crystal & space group & case & theory & remark & result \\
\hline
bare Al(111) & - & ordered monolayer of the thiol C12H23F3S (R-SH → RS* + ½ H2, R = 12,12,12-trifluorododecyl), 4.84 molecules per nm², 1 per cell & optB88-vdW on rev-vdW-DF2 geometries & not checked against measurements; a thicker slab binds a little more weakly & reaction energy per molecule relative to the uncoated surface and gas-phase molecules (negative = favorable) -2.56 eV \\
hydroxylated α-cristobalite SiO$_2$(101) (single silanols, 4.9 OH/nm²) & - & reaction O-SiHCl2* + H2O2 → O-SiHCl(OOH)* + HCl (co-reactant's ligand exchange; following O-H* + SiHCl3 → O-SiHCl2* + HCl; the grafted Si is bonded to one O of the surface), calculated in a cell of 1.63 square nanometers & HSE06-D3(BJ)//r2SCAN+rVV10 with a CCSD(T) cluster correction & not checked against measurements & ΔE$_{ads}$ of the pre-reaction complex (negative when bound) -0.59 eV; final-state energy with the by-product desorbed, referenced to the isolated reactants -0.18 eV; net energy change for adsorption plus surface reaction, starting from separated reactants and excluding product desorption -0.48 eV; energy required to desorb the gaseous product 0.30 eV \\
4H-SiC & - & Ag incorporated on the Si sublattice, 4H polytype, charge 0, spin 3/2, on the hexagonal site of Si, about C3v symmetry, nucleus: Si with 4 C at 1.85 to 1.89 Å, 3.13 Å from the atom with the most spin, mean of 3 alike & DD-PBE0 on HSE06 geometries & - & atomic spin population (Voronoi partitioning) 0.013 electrons \\
model 3 of the SiO$_2$/Si(001) interface & - & O atom (bonded to 2 Si at 1.61 to 1.62 Å with an angle of 156°; 4.1 Å from the defect's centre; 0.3 Å into the amorphous SiO2 from the interface) at a Si vacancy with added 3 H (charge +1; 3.3 Å into the Si from the interface) in a stack & PBEsol ΔSCF on HSE06 geometries & atoms' shifts narrowly missed their lab check; one small model of the interface; a final state kept from drawing electrons into an empty level & ΔE$_B$(O 1s) relative to the same atom in the defect-free system 0.20 eV; O 1s core-level shift in the initial-state approximation, with respect to the same atom in the absence of the defect 0.20 eV; screening part of the defect-induced O 1s core-level shift (same atom, with vs. without the defect) 0.00 eV \\
reaction of the HF$_2$⁻ anion with WO$_2$(OH)–OWO$_2$OH (model compound for WO$_3$) that cleaves the W–O linkage in water & - & 1 M etchant, 4 more waters treated explicitly, bond from the metal to the incoming group forms first & r2SCAN-D4/SMD//B3LYP-D4 & this method missed its lab check; includes the metal's uptake of water; the metal may hold too few waters; forms with a further bridge, which can be much lower, were left out & relative Gibbs energy of the pre-reactive complex (25 °C, separated reactants as zero) -70.0 kJ mol⁻¹; free energy of TS1 (W–F formation with H transfer) relative to the isolated reactants at 25 °C -56.0 kJ mol⁻¹; ΔG of the first intermediate (bond unbroken, new non-aqua ligand on the metal) vs. separated reactants at 25 °C -92.1 kJ mol⁻¹; ΔG of TS2 vs. separated reactants (W–F formation, 25 °C) -72.5 kJ mol⁻¹; Gibbs free energy of the second intermediate (bond intact, new non-water ligand on the metal) relative to the separated reactants at 25 °C -114.0 kJ mol⁻¹; relative Gibbs energy of the third transition state (hydrogen transfer, 25 °C, separated reactants = 0) -72.1 kJ mol⁻¹ \\
a bilayer of PtSSe (Se-Pt-S from the bottom) on GaS with its upper layer shifted 1/6 of the cell's long diagonal from AbbA AcB stacking & - & sites lettered from the bottom, anions in capitals, strained to a common lattice, AbbA BaC is at 1/3 & r2SCAN+rVV10 & not checked against measurements & energy difference from the AbbA BaC stacking order 41.80 meV per unit cell; interlayer distance between facing atomic planes 3.579 Å; potential step (top vacuum minus bottom vacuum) -793.7 mV \\
bare GaP(110) & - & etch step *GaBr2 + Br2(g) → *GaBr2-Br + Br (on 1 P), where Br is shared with Ga (Br2 splitting its Br-Br bond; once the site has reacted with 2 Br2), 1.25 nm² cell & r2SCAN+rVV10 & the molecule first splits at other atoms; the saddle covers only a later part of the step; charges from the smooth valence density & q$_{Bader}$(TS) summed over the atoms from the gas -0.86 e \\
aqueous-phase Si–N bond breaking by HF in silicon nitride modeled by the SiF$_3$-N(SiH$_3$)$_2$ cluster & - & microsolvated by 4 extra waters, 1 mol/L etchant, associative route & PBE0-D3(BJ)/SMD//B3LYP-D4 & this method missed its lab check & relative Gibbs energy of the pre-reactive complex (25 °C, separated reactants as zero) 37.1 kJ mol⁻¹; free energy of intermediate 1 (adduct) at 25 °C with respect to the separated reactants -2.3 kJ mol⁻¹; Gibbs free energy change from the isolated reactants to the second transition state (hydrogen transfer) at 25 °C 20.7 kJ mol⁻¹; ΔG of the second intermediate vs. separated reactants (adduct, 25 °C) 14.1 kJ mol⁻¹; Gibbs free energy of TS3 (Si-O bond formation) relative to the separated reactants at 25 °C 28.3 kJ mol⁻¹; Int3 adduct free energy vs. free reactants (25 °C) -18.3 kJ mol⁻¹ \\
rearranged amorphous Al$_2$O$_3$ with F & - & one impact of a neutral 25 eV H atom, incident along the surface normal, aim point 0.1 Å from the topmost Al, trajectory 0.84 Å from F (1.3 Å above the top) and 0.10 Å from a top Al, T = 0 K, depth measured down from the topmost host atom (negative above) & r2SCAN molecular dynamics & one trajectory, not a mean; a learned potential made the glass & PE gain (t = 56 fs) 1.81 eV \\
cubic NiSi$_2$ & Fm$\bar{3}$m, no. 225 & vacancy-mediated Ir diffusion, begun from Ir on an Si site and an Si vacancy, lowest pair configuration with Ir relocated to an Ni site & RPBE on r2SCAN geometries & the same calculation in r2SCAN missed its lab check; may not be converged with the cell's size; an upper bound & Q at fixed vacancy concentration 1.28 eV \\
GaN(0001), with three F for every four top Ga atoms, after adsorbing 7.6 HF per nm² & - & 1.05 nm² cell & HSE06//r2SCAN+rVV10 & a rebuilt layer, which a real surface needn't reach; the polar slab has an unscreened field & valence-band maximum (VBM) of the upper half-slab on the absolute vacuum scale -8.57 eV; LUMO level of the upper half of the slab relative to vacuum -4.46 eV \\
clean monoclinic HfO$_2$($\bar{1}$11) surface & - & Nb atom (in Cl4Nb; bonded to 4 Cl, and to 2 O of the surface) of reacted NbCl5 (split into Cl4Nb (on Hf and O) and Cl (on Hf)), at a coverage of 0.76/nm² & PBEsol ΔSCF on r2SCAN+rVV10 geometries & its lab check passed, but had no case like this; its calibration, in a metal, may not carry over; other products may be lower; less sure, as electrons probably drifted into a level that the hole pulls down; less sure for a transition metal in a compound & E$_B$(Nb 3d5/2) (adsorbate-free surface E$_{vac}$ = 0, calibrated to one experimental line) 212.17 eV \\
bare GaAs(110) surface & - & C atom (bonded to 3 H and N; one of 6 alike) of intact adsorbed ZrCp(NMe2)3, at a coverage of 0.74/nm² & r2SCAN+rVV10 & - & length of the shortest carbon–hydrogen bond 1.09 Å; maximum C–H bond length 1.10 Å; d_C-N 1.44 Å; height h above the top non-H atom of the adsorbate-free slab 3.4 Å \\
MoOCl$_4$* → MoCl$_4$* + O* on Mo$_3$Si(110), Si-terminated, 3.0 N(CH$_3$)$_2$ nm⁻² precoverage & - & 1.35 nm² of surface per periodic cell & harmonic transition-state theory on r2SCAN+rVV10//rev-vdW-DF2 & the same calculation in rev-vdW-DF2 missed its lab check on clean surfaces' barriers; the barrier may be too high, as the path starts above the reactants' lowest state; the saddle has no imaginary mode on a rigid slab; the layer rearranges into a higher form than its reference, and a lower one may exist; may be too fast, as any rise to the separated fragments isn't counted & lg(k$_{fwd}$/s⁻¹) at 200 °C 9.1; lg(k$_{fwd}$/s⁻¹) at 300 °C 9.8; lg(k$_{fwd}$/s⁻¹) at 400 °C 10.3; log10(s$_r$) at 300 °C, with s$_r$ the reactive sticking coefficient without blocking by the layer 0.0 \\
bare Si(100), with buckled dimers (p(2×2)) & - & reaction AlCl3 → AlCl2* + Cl* (dissociative adsorption), 1.18 nm² cell & RPBE//r2SCAN+rVV10 & r2SCAN+rVV10 missed its lab check on barriers; a lower path may exist; the saddle may be that of another motion & energy barrier relative to the adsorbed reactants 0.44 eV; barrier height measured from the separated reactants -0.94 eV; reverse barrier 0.24 eV \\
gas-phase dissociation PH2(hmds) → PH(hmds) + H & - & hmds: bis(trimethylsilyl)amido & PBE0-D3(BJ)//ωB97X-D3(BJ) & not checked against measurements & bond dissociation energy (BDE) at 0 K 3.03 eV \\